First-principles data

| formula | symmetry | system | theory | remark | result |
|---|---|---|---|---|---|
| monoclinic RbLuS2O8 | P2/c, No. 13 | - | DFT (r2SCAN) | - | V/N 14 Å3/atom |
| rhombohedral CrInSr3O6 | R-3c, No. 167 | - | r²SCAN+U | without LO-TO splitting | ω_max(Γ) 592 cm-1 |
| monoclinic Zn2Ca2P3 | C2/m, No. 12 | - | HSE06 + SOC | - | undoped Seebeck coefficient at 600 K 15 uV/K; undoped Seebeck coefficient at 900 K 8 uV/K |
| skippenite (Bi2TeSe2) | R-3m | - | r²SCAN and r²SCAN+rVV10 | - | optical permittivity ε_opt 18.8; ε_ion 54.5; refractive index 4.34; Δn 1.028; reflectivity below the band gap 0.391; electronic part of the polarisability (α_el) 31.6 Å³ per formula unit |
| SrZnCl4 | I41/a | electrons | r²SCAN + SOC | - | peak relaxation-time-normalized power factor at room temperature 14 ×10¹⁰ W/(m K² s); peak relaxation-time-normalized power factor at 600 K 34 ×10¹⁰ W/(m K² s); peak relaxation-time-normalized power factor at 900 K 45 ×10¹⁰ W/(m K² s) |
| MgFeCrO4 | Imma | - | r²SCAN+U | without LO-TO splitting | ω_max(Γ) 671 cm-1 |
| monoclinic KCsSiSeS2 | C2/m, No. 12 | - | r²SCAN+rVV10 | - | gravimetric heat capacity at constant volume (298 K) 0.396 J g⁻¹ K⁻¹ |
| tetragonal CaBaSi | P4/nmm, No. 129 | - | r²SCAN + SOC | The undoped crystal's own electrons and holes change the coefficient by 10 μV/K or more up to 10¹⁸ per cm³ at 300 K, up to 10²⁰ at 600 K and up to 10²⁰ at 900 K, and the second set's often at heavier doping and lower temperature too. Those values, of which some even have their sign reversed, hang on the gap, and on giving electrons and holes the same relaxation time. r2SCAN usually makes a gap too narrow. HSE06 gives these bands a gap of 0.44 eV | undoped Seebeck coefficient at room temperature -275 uV/K; undoped Seebeck coefficient at 600 K -143 uV/K; undoped Seebeck coefficient at 900 K -100 uV/K |
| triclinic CuSr2BaF8 | P-1, No. 2 | at 300 K | DFT (r2SCAN) | - | upper cut-off frequency enclosing 50% of the integrated spectral thermal conductivity κ(ω) 43 cm-1; upper cut-off frequency enclosing 90% of the integrated spectral thermal conductivity κ(ω) 167 cm-1 |
| Y3Sc2Cu3 | Immm | - | DFT (r2SCAN) | - | resistivity temperature coefficient α at room temperature 0.35 % per K; resistivity ρ at T = 77 K 9.6 uOhm cm; ρ_wire (8 nm, 300 K, best of three axes) 56 uOhm cm; current-weighted average electron MFP ⟨ℓ⟩ at room temperature 3.2 nm; transport relaxation time τ_tr (Drude model, 300 K) 7.8 fs; Wiedemann–Franz electronic thermal conductivity at room temperature 14 W m-1 K-1 |
| orthorhombic YbPrSe3 | Cmcm, No. 63 | at 300 K | r²SCAN+rVV10 | - | κ_L along a in a single 100 nm grain 2.5 W m-1 K-1; phonon thermal conductivity in the b direction inside one 100 nm grain 1.1 W m-1 K-1; lattice thermal conductivity along the c axis within a single 100 nm grain 1.4 W m-1 K-1 |
| Ca2NbN3 | C2/c | - | DFT (r2SCAN) | - | centre of the most intense infrared absorption band 596 cm-1; IR intensity of the most intense mode 2096 km/mol; summed IR intensity ΣI_IR 9392 km/mol; ω_LO,max 784 cm-1 |